Simulation summary

[CCSD(T)//ωB97X-D3(BJ)] Ga(CH3)3 + AlI3 → Ga(CH3)2I + Al(CH3)I2 (gas-phase ligand exchange) (remark: not checked against measurements): reaction enthalpy ΔHr (298 K) = -23.8 kJ/mol
[PBEsol on rescaled r²SCAN geometries] hexagonal MoP (#187), unsupported nanowire of diameter 1.18 nm with its axis along [0001], made, Mo12P12 per period, 24 atoms in total (remark: not checked against measurements): per-atom excess energy E_exc vs. bulk (0 K) = 0.766 eV atom⁻¹, excess energy normalized by the nominal surface area at 0 K = 2.54 J/m²
[ωB97M-V] gas-phase reaction Ag(OEt) → Ag(OH) + C2H4 (remark: not checked against measurements; the program warned about an electronic state): enthalpy of activation at 298 K (one step) = 211.4 kJ/mol, activation Gibbs energy ΔG‡ at 298 K and 1 bar for a single step = 213 kJ/mol, activation Gibbs energy ΔG‡ at 500 K and 1 bar for a single step = 214 kJ/mol, activation Gibbs energy ΔG‡ at 700 K and 1 bar for a single step = 215 kJ/mol, single-step entropy of activation, ΔS‡, at 298 K and 1 bar = -4 J/(mol K)
[PBEsol + transition-state theory with r²SCAN vibrations] tetragonal Mo5Si3 (#140), Si self-interstitial (remark: the same calculation in r2SCAN missed its lab check on diffusion in compounds): log10 Dd ∥ c (defect diffusivity in cm²/s, T = 300 °C) = -5.1
[ωB97M-V//r²SCAN+rVV10] (-111) face of β-ZrF4, reaction Zr* + 4 F* + C2H6(g) → Zr vacancy + ZrF3(C2H5)(g) + HF(g) at a top Zr atom (originally bonded to 6 F), 1.80 nm² supercell (remark: r2SCAN+rVV10 missed its lab check on which materials etch): overall reaction energy per atom removed = 5.15 eV
[B3LYP-D4/C-PCM with no outer waters] [VF3(H2O)3]⁺ dissolved in water, octahedrally coordinated, doublet spin state: shortest V–F bond distance = 1.758 Å, longest V–F bond = 1.780 Å, shortest V–Ow bond distance = 2.012 Å, longest V–O(aqua) distance = 2.110 Å
[RPBE//r²SCAN+rVV10] germanium (111), monolayer hydrogen-terminated (one H per top Ge atom), after 7.2 H per nm² are replaced by iodine, 1.25 nm² supercell (remark: r2SCAN+rVV10 missed its lab check on level shifts): shift of the vacuum level from the unmodified surface, relative to the potential deep in the slab = 0.64 eV
[PBEsol on HSE06 geometries] zinc-blende GaAs (F-43m), As on Ga's site, charge +1, spin 1/2, about Td symmetry, nucleus: Ga with 4 As at 2.45 to 2.46 Å, 6.18 Å from the atom with the most spin, mean of 12 alike (remark: the isotropic part lacks core polarization): ⁶⁹Ga isotropic hyperfine coupling = -0.06 MHz, b(⁶⁹Ga) (axial hf term, A∥ = a + 2b) = -0.05 MHz
[HSE06 on r²SCAN geometries] InGaZnO4 quenched into the amorphous state at 3 K ps⁻¹, In atom (bonded to 5 O; 2.46 Å from the defect) at an O vacancy holding one H (charge -1; as H on metal; the missing O was bonded to 1 In and 2 Ga; nearest metals Ga at 1.6 Å, In at 1.6 Å, Ga at 2.2 Å, In at 3.1 Å and Ga at 3.6 Å) (remark: such values missed their lab check, which had only other elements; a learned potential made the glass; metals trap two of the electrons, and in HSE06 such forms are almost never as stable as charge +1; the sign means little, as η is near 1): C_Q(¹¹⁵In) = -201 MHz
[r²SCAN] In-Ga-Zn oxide (amorphous, 4:2:3 metal atomic ratio), In atom (bonded to 5 O at 2.10 to 2.27 Å), quenched structure 1, no defects (remark: such values missed their lab check, which had only other elements; a learned potential made the glass): C_Q(¹¹⁵In) = -155 MHz, quadrupolar asymmetry = 0.32
[r²SCAN] silicon vacancy on the Ca/Si-terminated (001) face of CaSi in the CrB structure, surface reconstruction not considered (remark: not checked against measurements; may not be converged with the cell's size; uses lower magnetic states in which it wasn't relaxed; this ideal face wouldn't be stable in equilibrium): effective attempt frequency ν* (Vineyard) for migration along [100] = 13 THz, TS imaginary frequency, magnitude, [100] direction = 1.7 THz
[optB88-vdW//rev-vdW-DF2] the reaction CuCl* → Cu* + Cl* on Cu(111) (remark: this method puts whole depositions too far uphill): reaction energy with each species adsorbed separately = 0.07 eV